{"formula": "gaseous CH2I2", "case": "name: diiodomethane", "xc": "r²SCAN-D4//ωB97X-D3(BJ)", "remark": "this method's mean absolute error is over its lab check's limit", "IE_v [eV]": 8.95}
{"formula": "a-SiO2 (4.1 OH/nm²)", "case": "reaction [C4H9O3P]H* + HfCl4 → [C4H9O3P]HfCl3* + HCl at a full inhibitor layer of butylphosphonic acid (bound by BuPO3H2 + OH* → PC4H10O3* + H2O; 3.4 per nm²), 1.45 nm² of surface per supercell", "xc": "rev-vdW-DF2//r²SCAN+rVV10", "remark": "not checked against measurements; an unconfirmed saddle; one patch of a glass that a learned potential made; the slab has a lower form", "ETS relative to the separated reactants [eV]": -0.84, "ΔE‡ (from the adsorbed state) [eV]": 0.78}
{"formula": "a-Al2O3 (7.2 OH/nm²)", "case": "reaction O-H* + Mo(PhEt)2 → O-Mo(PhEt)(PhEt·H)* (Mo(PhEt)2 = bis(ethylbenzene)molybdenum) at a full inhibitor layer of butylphosphonic acid (bound by BuPO3H2 + OH* → PC4H10O3* + H2O; 5.4 per nm²), less one molecule per cell,, 1.11 nm² of surface per supercell", "xc": "r²SCAN+rVV10", "remark": "not checked against measurements; from a constrained structure, not a true saddle; one patch of a glass that a learned potential made; the reference layer relaxed to a lower form; the slab has a lower form", "ETS relative to the separated reactants [eV]": 7.59, "ΔE‡ shift of the TS level by the inhibitor (inhibited − uninhibited, best site on each) [eV]": 7.32}
{"formula": "an isolated pair of neutral Li and Xe atoms", "case": "lowest electronic state found, classical scattering by the repulsive part of the potential, Li striking Xe at rest, by laboratory energy", "xc": "scalar-relativistic r²SCAN", "remark": "not checked against measurements", "nuclear stopping cross section at 105 eV [eV Å²]": 25.3, "nuclear stopping cross section at 316 eV [eV Å²]": 38.2, "nuclear stopping cross section at 1053 eV [eV Å²]": 52.4, "nuclear stopping cross section at 3159 eV [eV Å²]": 62.0}
{"formula": "wurtzite gallium(III) nitride", "case": "hydrogen interstitial (H_i), charge +1, C3v symmetry, local vibrational mode: the highest of 2, mainly a stretch of N-H", "xc": "r²SCAN", "remark": "the neighbours' giving way would lower it by roughly 1%", "1D anharmonic fundamental frequency along this mode [cm-1]": 3451, "anharmonic first-overtone frequency [cm-1]": 6796, "anharmonic fundamental wavenumber with deuterium substituted for hydrogen [cm-1]": 2533, "anharmonic H/D frequency ratio": 1.362, "relative anharmonic correction to the harmonic frequency [%]": -3.3}
{"formula": "β-Si3N4(0001) with 6.0 F and 6.0 NH per nm²", "case": "C atom (in C4H10AlO; bonded to H, O and 2 C) of reacted AlMe2(OiPr) (split into C4H10AlFO (with F from the slab, on F) and CH3 (on Si)), coverage = 0.67/nm2", "xc": "r²SCAN ΔSCF on r²SCAN+rVV10 geometries", "remark": "not checked against measurements; other products may be lower", "C 1s core-level shift (CLS) referenced to the C atom with H, O and 2 C neighbors in gas-phase Al(CH3)2(OiPr) [eV]": -0.62, "initial-state part of the C 1s shift (relative to C bonded to H, O and 2 C in gaseous AlMe2(OiPr)) [eV]": 0.08, "final-state (screening) part of the C 1s shift (relative to C bonded to H, O and 2 C in gaseous AlMe2(OiPr)) [eV]": -0.70}
{"formula": "4H-SiC(000-1) covered with H", "case": "reaction SiCl2(g) + H* → SiHCl2* (insertion in a surface bond) at a surface C atom, slab model with a 0.98 nm² lateral cell", "xc": "transition-state theory on RPBE//r²SCAN+rVV10", "remark": "not checked against measurements", "log10(rate/s⁻¹) per free site from the gas at 1 Torr, 1100 °C": -6.3, "log10(rate/s⁻¹) per free site from the gas at 1 Torr, 1350 °C": -4.9, "log10(rate/s⁻¹) per free site from the gas at 1 Torr, 1600 °C": -3.8}
{"formula": "sinoite (disilicon dinitride oxide)", "case": "substitutional ruthenium impurity at the silicon site (Ru_Si)", "xc": "HSE", "shortest Ru–O separation, defect charge -2 [Å]": 1.97, "distance of the Ru atom from the lattice site, charge -2 [Å]": 0.40, "shortest Ru–N separation, defect charge -3 [Å]": 2.00, "distance of the Ru atom from the lattice site, charge -3 [Å]": 0.63, "shortest Ru–N separation, defect charge -4 [Å]": 2.06, "distance of the Ru atom from the lattice site, charge -4 [Å]": 0.67}
{"formula": "MoO2(CH3)Br* on Mo(321)", "xc": "rev-vdW-DF2", "remark": "some starts fell apart, so it may be short-lived", "Mo–C bond length in the adsorbate [Å]": 2.18, "length of the longest C-H bond within the adsorbed species [Å]": 1.15, "length of the longest Mo-O bond within the adsorbed species [Å]": 2.15}
{"formula": "dissociation of gaseous IrF(NH2) into IrF and NH2", "xc": "B2GP-PLYP-D3(BJ)//ωB97X-D3(BJ)", "remark": "not checked against measurements; includes a large, rough spin-orbit shift; a ground state's spin is unsure; spin-contaminated", "bond dissociation energy at 0 K [eV]": 3.73}
{"formula": "an O vacancy in amorphous In-Ga-Zn oxide (In:Ga:Zn = 1:1:2)", "case": "mean over samples, Fermi level at the conduction band minimum, against ½O2", "xc": "HSE", "remark": "a learned potential made the glass; not checked against measurements", "formation plus migration energy for long-range diffusion, from the lowest-energy site, charge state +2 [eV]": 3.73}
{"formula": "H loss from Ta(NH3)I5* to give Ta(NH2)I5* and H* on the N-terminated (10-11) facet of epsilon-TaN", "xc": "RPBE//rev-vdW-DF2", "remark": "further bonds break past the saddle", "activation energy (Ea) relative to the adsorbed reactant state [eV]": 0.35}